DFT results

Q: What does hybrid DFT (HSE06) give for the (0001) surface plane of V2Ca2SrO8 (R-3) (top layer Ca, then 3 O, from the bulk band edges)?
A: The ionization energy is 6.0 eV.

Q: What does hybrid DFT (HSE06) give for the (010) surface of Y2MnCrO6 (P21/c) (ending in 2 O over Y, pattern: 1 of 2 that end so, from the bulk band edges)?
A: The ionization energy is 5.9 eV.